{"formula": "YPd₃Al₂", "sg": "P6₃/mmc, #194", "xc": "DFT-LDA", "density of states within about 0.4 eV of the Fermi energy [states/eV per atom]": 0.430}